Computed values

Within HISS, interstitial O near the interface of monoclinic HfO2(001) on amorphous SiO2 (5.5 Å into the amorphous SiO2 from interface 1, bonded to 1 O at charge +2, bonded to 2 Si at charge -2, Fermi level at the VBM of monoclinic HfO2, against O2 molecules) (remark: one site in one model; includes a wider rearrangement of the stack; its depth differs with its charge; not checked against measurements) is found to have an E<sub>f</sub> (q = -1) of 5.17 eV.
A surface O atom (bonded to Ga, and to Zr of the adsorbate; 1.1 Å above the adsorbate-free surface's top heavy atom) beside reacted ZrCl4 (split into Cl3Zr (on Ga and O) and Cl (on Ga)) on clean β-Ga<sub>2</sub>O<sub>3</sub>(010) slab (coverage 0.73 × 10¹⁴ cm⁻²) was studied in r2SCAN+rVV10 (remark: the surface is metastable, as it has a lower form; other products may be lower), where its interatomic distance between bonded O and Ga atoms equals 1.80 angstrom and its O(surface)-Zr(adsorbate) bond distance equals 1.94 angstrom.
Within rev-vdW-DF2, Co(acac)3 adsorbed on Co/Si-terminated CoSi(100) precovered with 5.1 Cl per nm² (1.56 nm² cell, acac: acetylacetonate) is found to have a max. C-C bond length (adsorbate) of 1.51 angstrom, a Co–O bond length in the adsorbate of 1.88 angstrom and a C–O bond length in the adsorbate of 1.28 angstrom.
Within hybrid DFT (HSE06), a defect pair of Mg on the Al site and N on the O site in α-alumina (charge 0, spin 1, about C1 symmetry, nucleus: O with 3 Al at 1.83 to 1.94 Å and 1 Mg at 2.07 Å, 2.7 Å from the atom with the most spin) is found to have a smallest-magnitude principal value of the ¹⁷O hyperfine tensor of -0.90 MHz, a principal component of A(¹⁷O) with the second-largest magnitude of -0.93 MHz, a principal component of A(¹⁷O) with the largest absolute value of -16.0 MHz and a core-polarization contribution to the ¹⁷O isotropic hyperfine coupling constant of 3.86 MHz.
V_N+H near the h-BN/1L-MoS<sub>2</sub> interface (1.8 Å into the h-BN from interface 1) was studied in HSE06+D3(BJ) (remark: one site in one model; includes a wider rearrangement of the stack; its depth differs with its charge; not checked against measurements), where its passivation reaction energy (negative if exothermic) exchanging atoms with H<sub>2</sub> molecules at a Fermi level at mid-gap of monolayer MoS<sub>2</sub> equals 0.07 eV.
Within hybrid DFT (HSE06), Zr on Hf's site next to interstitial O in monoclinic HfO2 (P21/c) (charge -1, spin 1/2, about C1 symmetry, nucleus: Zr with 8 O at 2.06 to 2.38 Å, part of the defect, 2.35 Å from the atom with the most spin) (remark: this charge is never the stable one; the isotropic part lacks core polarization) is found to have an axial hyperfine parameter b of ⁹¹Zr (defined by A∥ = a + 2b) of -0.43 MHz.
The reaction Zn-O-H* + TiCl4 → Zn-O-TiCl3* + HCl (next cycle's ligand exchange; following O-H* + ZnMe2 → O-ZnMe* + CH4 and then O-ZnMe* + H2O → O-Zn(OH)* + CH4; the grafted Zn is bonded to one O and one OH of the surface) on α-cristobalite SiO<sub>2</sub>(101) surface with 4.9 single silanol groups/nm² (computational cell spanning 1.63 nm^2) was studied in RPBE//r2SCAN+rVV10 (remark: r2SCAN+rVV10 missed its lab check on barriers; other bonds change too), where its E<sub>a</sub> from the initial state of the path equals 1.19 eV, its relative energy of the TS (separated reactants = 0) equals 0.54 eV, its transition-state energy relative to the adsorbed products equals 0.35 eV and its overall energy barrier including desorption (largest rise from any state to a subsequent one) equals 1.19 eV.
Within B3LYP-D4/C-PCM with no outer waters, Mg(C<sub>10</sub>H<sub>12</sub>N<sub>2</sub>O<sub>8</sub>)(H<sub>2</sub>O)²⁻ (aq) (distorted octahedral, singlet, ligand bound by 2 amine N and 3 carboxyl O; ligand, in any protonation state: ethylenediaminetetraacetate) is found to have a bond length r(O-H) at the H bearing the most positive charge of 0.969 angstrom, a vibrational zero-point energy of 689.6 kJ mol⁻¹ and a Mg coordination number of 6.
A freestanding (100) thin film (t = 1.76 nm) of TaN (tantalum nitride) (Fm-3m, cubic) (8-monolayer film, J ∥ [011], 300 K) was studied in RPBE on rescaled r2SCAN geometries (remark: not checked against measurements), where its ballistic conductance per unit width for a Fermi level shift of -0.2 eV equals 26.8 G₀/nm, its ballistic conductance per unit width for a Fermi level shift of -0.1 eV equals 26.9 G₀/nm, its ballistic conductance per unit width for a Fermi level shift of +0.1 eV equals 27.0 G₀/nm and its ballistic conductance per unit width for a Fermi level shift of +0.2 eV equals 27.0 G₀/nm.
A defect pair of B on the C site and P on the C site in 4H-silicon carbide (P6<sub>3</sub>mc, hexagonal) (4H polytype, charge 0, on the C site with 4 Si at 1.89 Å and the C site with 4 Si at 1.88 to 1.90 Å, atom: B with 4 Si at 1.89 to 1.91 Å, part of the defect) was studied in r2SCAN ΔSCF (remark: such values missed their lab check, which had only other elements), where its B 1s core-level binding energy shift relative to substitutional B on the Si site in charge state -1 equals -3.47 eV, its initial-state term of ΔE<sub>B</sub>(B 1s) (reference: B on the Si site, defect charge -1) equals -3.22 eV and its final-state screening term in ΔE<sub>B</sub>(B 1s) relative to B_Si(q = -1) equals -0.25 eV.
The etch step (*N)2SiF2 + H(g) → (*N)SiF2• + *NH (H• breaking the Si-N back bond, from the N side; once the site has reacted with 1 HF) on amorphous Si<sub>3</sub>N<sub>4</sub> with 4.3 × 10¹⁴ F/cm² and 4.3 × 10¹⁴ NH/cm² (site with one Si initially coordinated to two F (1.58, 1.58 Å) and two N (1.72, 1.74 Å), cleavage of its 1.74 Å bond, 1.16 nm² surface cell) was studied in RPBE//r2SCAN+rVV10 (remark: r2SCAN+rVV10 missed its lab check on barriers; a lower path may exist; its edge-sharing tetrahedra may be unusually reactive; one patch of a glass that a learned potential made; one site of one small amorphous model; semilocal DFT tends to lower or remove radicals' barriers; the surface is metastable, as it has a lower form), where its E(TS) − E(adsorbed reactants) equals 1.09 eV, its relative TS energy (separated reactants = 0) equals 1.18 eV, its reverse barrier height equals 1.72 eV and its effective barrier (largest energy rise from an earlier to a later state along the pathway) equals 1.18 eV.
Within PBEsol ΔSCF on r2SCAN+rVV10 geometries, a Cl atom (in Cl3Ti; bonded to Ti; accepting an H bond from O; one of 3 alike) of the adsorbed product of the step O-H* + TiCl4 → O-TiCl3* + HCl on GaAs(110), with one OH on each top Ga and one H on each top As (coverage 0.74 per nm²) (remark: not checked against measurements; the surface is metastable, as it has a lower form; the product may have lower forms) is found to have a chemical shift ΔE<sub>b</sub> of the chlorine 2p3/2 binding energy relative to chlorine bonded to titanium in TiCl<sub>4</sub> vapour of -1.86 eV.
CH3CH2O adsorbed on Ir(111) precovered with 1.9 (Cp) per nm² (1.61 nm² cell) was studied in optB88-vdW//rev-vdW-DF2 (remark: the same calculation in rev-vdW-DF2 missed its lab check on clean surfaces; the layer has a lower arrangement that the search missed), where its formation energy E<sub>f</sub> with respect to gaseous CH<sub>4</sub>, H<sub>2</sub>O and H<sub>2</sub> equals 1.43 eV.
An In atom (bonded to 5 O; 3.76 Å from the defect) at an O vacancy (charge +2; the missing O was bonded to 3 In and 1 Ga; nearest metals In at 2.3 Å, In at 2.4 Å, Ga at 2.4 Å, In at 2.5 Å and Ga at 3.7 Å) in a-InGaZnO (In:Ga:Zn = 3:2:1) was studied in HSE06 on r2SCAN geometries (remark: such values missed their lab check, which had only other elements; a learned potential made the glass), where its ¹¹⁵In quadrupolar coupling constant C_Q equals 242 MHz.
Within ωB97M-V with measured sublimation enthalpies and rev-vdW-DF2's formation energy of the solid, the reaction TiI4(g) + 1/2 Si2Cl6(g) + 7/2 H2(g) → TiSi(s) + 3 HCl(g) + 4 HI(g) (remark: this method missed its lab check) is found to have a reaction enthalpy at 298 K of 3.67 eV.
Within rev-vdW-DF2, CH<sub>2</sub> on Si-terminated NiSi<sub>2</sub>(111) with a preadsorbed CH<sub>3</sub> density of 3.5 × 10¹⁴ cm⁻² (periodic surface cell of 1.15 square nanometres) is found to have a Bader charge on the adsorbate (net) of -0.90 e, a ΔWF on adsorption of -0.06 eV and a top harmonic vibrational frequency of the adsorbed species of 3053 cm-1.